Computed values

- monoclinic O$_{24}$Pb$_{4}$Pt$_{3}$Sn$_{5}$ (P2): hybrid DFT (HSE06) calculated bandgap 1.7 eV
- LiReO4 (I41cd): DFT (r2SCAN) calculated bandgap 4.7 eV
- orthorhombic O$_{6}$Sn$_{2}$Ti (Pnn2): hybrid DFT (HSE06) calculated bandgap 3.7 eV
- V3Ga2C2 (P63/mmc): DFT (r2SCAN) calculated bandgap 0.0 eV